Q: What does hybrid DFT (HSE06) give for In2Ga2S2TeSe in P3m1 (remark: doubtful: it includes the strain energy of another functional's geometry)?
A: The energy relative to the P31m order is 8.325 meV/atom.

Task: estimate the DFT (r2SCAN) result for SnSiGe2 in P3m1 (P3m1 order with 75% unlike pairs) (remark: doubtful: it includes the strain energy of another functional's geometry).
Answer: energy relative to the P31m order 15.43 meV/atom